{"formula": "cubic ReBe₂₂", "sg": "Fd3̄m, cubic", "xc": "r²SCAN", "g(EF) [per eV per atom]": 0.15}